At the r²SCAN level, Hf₂Pd₂AlSb (I4̄2d, #122) shows a m*_DOS (electrons) of 0.71 m0, a conduction band effective density of states Nc at 300 K of 1.5e+19 cm^-3, an energy offset of the second conduction band from the first of 0.00 eV, a hole mass of 0.90 m0, a hole DOS effective mass of 4.1 m0 and a NV (300 K) of 2.1e+20 cm^-3.

At the r²SCAN level, Sr₃Al₃N₅ (P1̄, #2) shows a m*_DOS (electrons) of 0.35 m0, a conduction band effective density of states Nc at 300 K of 5.1e+18 cm^-3, an energy offset of the second conduction band from the first of 0.91 eV, a hole mass of 2.8 m0, a hole DOS effective mass of 5.1 m0 and a NV (300 K) of 2.9e+20 cm^-3.

According to r²SCAN, SrGe2O3S2 (P21/c) has a m*_DOS (electrons) of 0.39 m0, a conduction band effective density of states Nc at 300 K of 6.1e+18 cm^-3, an energy offset of the second conduction band from the first of 1.02 eV, a hole mass of 5.5 m0, a hole DOS effective mass of 7.4 m0 and a NV (300 K) of 5.1e+20 cm^-3.

According to r²SCAN+rVV10, C₁₇H₁₄O₆ (P1̄, #2) has a m*_DOS (electrons) of 7.8 m0, a conduction band effective density of states Nc at 300 K of 5.4e+20 cm^-3, an energy offset of the second conduction band from the first of 0.25 eV, a hole mass of 14 m0, a hole DOS effective mass of 9.5 m0 and a NV (300 K) of 7.4e+20 cm^-3.

According to r²SCAN+rVV10, Cs₂LiCdBr₅ (Cmc2₁, #36) has a m*_DOS (electrons) of 0.47 m0, a conduction band effective density of states Nc at 300 K of 8.1e+18 cm^-3, an energy offset of the second conduction band from the first of 0.39 eV, a hole mass of 4.3 m0, a hole DOS effective mass of 6.5 m0 and a NV (300 K) of 4.1e+20 cm^-3.

According to r²SCAN+rVV10, K₂ThGeTe₄ (P2/m, #10) has a m*_DOS (electrons) of 1.5 m0, a conduction band effective density of states Nc at 300 K of 4.5e+19 cm^-3, an energy offset of the second conduction band from the first of 0.50 eV, a hole mass of 1.3 m0, a hole DOS effective mass of 4.8 m0 and a NV (300 K) of 2.6e+20 cm^-3.

At the r²SCAN+U+rVV10 level, InCrVCl₆ (P312, #149) shows a m*_DOS (electrons) of 2.8 m0, a conduction band effective density of states Nc at 300 K of 1.2e+20 cm^-3, an energy separation to the next conduction band of the same spin of 0.09 eV, an energy separation to the opposite-spin conduction band minimum of 1.42 eV, a hole mass of 1.7 m0 and a hole DOS effective mass of 1.9 m0.

At the r²SCAN level, Ba₃O₂(AsO₄) (Cmc2₁, #36) shows a m*_DOS (electrons) of 2.8 m0, a conduction band effective density of states Nc at 300 K of 1.2e+20 cm^-3, an energy separation to the next conduction band of the same spin of 0.06 eV, an energy separation to the opposite-spin conduction band minimum of 3.11 eV, a hole mass of 4.8 m0 and a hole DOS effective mass of 5.7 m0.